First-principles data

Formula & Space group & System & Functional & Remark & Result \\
\hline
triclinic Pb$_{3}$SiGe$_{8}$ & P1, #1 & - & AM05 & doubtful: it includes the strain energy of another functional's geometry & formation energy per atom 0.2 eV/atom \\
In5PAs3Sb & Imm2 & - & r²SCAN & - & density ρ 5.414 g/cm³; mean nearest-neighbour distance 2.649 Å; cell parameter a 4.359 Å; cell parameter along the b axis 4.359 Å; unit-cell edge length c 30.72 Å; average In-site bond length (4 nearest neighbors) 2.668 Å \\
trigonal Cd$_{6}$S$_{3}$Se$_{2}$Te & P31m, #157 & - & GGA-PBEsol & - & hole effective mass (harmonic mean over directions) 0.202 m0; G$_{Hill}$ 15.56 GPa; isotropic Young's modulus in the Voigt–Reuss–Hill (VRH) scheme 42.54 GPa; stiffness matrix element C11 75.14 GPa; stiffness matrix element C12 44.71 GPa \\
tetragonal LuNi$_{2}$Si$_{2}$ & I4/mmm, #139 & - & LDA & - & theoretical band gap 0.0 eV \\
rhombohedral W$_{3}$Ta & R$\bar{3}$m, #166 & - & SOGGA & - & electronic DOS in a window of about ±0.4 eV centered on the Fermi energy 0.390 states/eV per atom \\
rhombohedral TiV$_{2}$MoO$_{6}$ & R3, #146 & +2.4% biaxial strain in the (11-20) plane, other dimensions held & r²SCAN & doubtful & largest on-site spin moment 1.809 μB; ⟨σ$_{∥}$⟩ (tension positive) 10.63 GPa \\
Cd2AlPN4 & Pmn21 & - & LDA & - & hole effective mass (harmonic mean over directions) 1.260 m0 \\
monoclinic Ag$_{2}$PbCl$_{4}$ & C2/m, #12 & - & MS0 & - & formation energy per atom -0.7 eV/atom \\